compound & case & functional & remark & E_ads (negative if bound) [eV] & adsorption energy penalty vs. the clean surface (positive = weaker binding) [eV] \\
\hline
PF3 adsorbed on Ru(0001) precovered with 5.9 P per nm² & 1.02 nm² cell & RPBE//rev-vdW-DF2 & the same calculation in rev-vdW-DF2 missed its lab check on clean surfaces; the surface itself rearranges; an adsorbed state may be short-lived & -0.51 & 0.70 \\